First-principles data

Q: What does hybrid DFT (HSE06) give for C substituting for Si close to the interface between SiO2 and 4H-SiC(11-20) (2.0 Å into the amorphous SiO2 from interface 2, at a site bonded to 1 C + 3 O) (remark: one site in one model; one charge is only metastable; includes a wider rearrangement of the stack; its depth differs with its charge; this method missed its lab check; includes rebonding)?
A: The vertical level above valence band of 4H-SiC (charge +2 to +1) is 2.77 eV, the relaxation energy after the vertical transition (charge +2 to +1) is 3.10 eV and the mass-weighted displacement ΔQ between the charge states (+2/+1) is 11.8 amu^½ Å.